Crystal; Space group; Case; Functional; Remark; Result; measured
In15PdAg16Te24Se8; P1, triclinic; -; r²SCAN+rVV10; -; E_form -0.33 eV/atom; -
SrCu9Si2; I41/amd; -; r2SCAN; -; E_form -0.13 eV/atom; -
GdCsSiS4; P212121, orthorhombic; -; r2SCAN; -; "density 3.84 g/cm3; formation energy ΔE_cp relative to the most competing phases -50 meV atom⁻¹; cohesive energy E_c 4.69 eV/atom"; GdCsSiS4 (orthorhombic): density = 3.922 g/cm³ (X-ray density)
MgHgS2; P-4m2; -; r2SCAN; -; "hydrogenic donor binding energy 20.0 meV; donor Bohr radius 29.8 Å; static relative permittivity ε_r screening a point charge 12.1"; -
RhNiLa2; Amm2, orthorhombic; (001) face; r2SCAN; -; "ΔE_H* (r2SCAN) -0.80 eV; r²SCAN adsorption energy of CO -2.245 eV; difference in adsorption energy (H minus CO) at the r2SCAN level 1.44 eV"; -
RhNi3La4; Pmm2, orthorhombic; -; r2SCAN; -; E_form -0.40 eV/atom; -
CoY4Se3; P2/c, monoclinic; -; r2SCAN; -; E_form -1.55 eV/atom; -
GaMnV6; Pm-3, cubic; (321) face; r2SCAN; -; work function φ 4.03 eV; -
SrTiGeO5; P21/c; -; HSE06; -; calculated VBM–CBM gap 4.75 eV; -
SnCdCu2Te3S; Cm, monoclinic; (100) face; r²SCAN+rVV10; may be polar; specific surface energy 0.50 J/m2; -
Ag3GdSe3; R-3, rhombohedral; (2-1-16) face; r2SCAN; -; specific surface energy 0.35 J/m2; -
ilmenite-type CuVO3; R-3; -; r2SCAN; -; E_form -1.92 eV/atom; -
AlY2Te; Cmcm, orthorhombic; -; r2SCAN; -; net spin moment 0.00 μ_B/atom; -
KAgBi2O4; C2/m; -; r²SCAN+rVV10; -; volume per atom 18.9 Å^3/atom; -
V2Ba3S8; R-3m, rhombohedral; (0001) face; r²SCAN+rVV10; -; ionization energy 4.33 eV; -
Ni2MgP; Pnma, orthorhombic; (111) face, nonmagnetic calculation; r2SCAN; -; specific surface energy 1.41 J/m2; -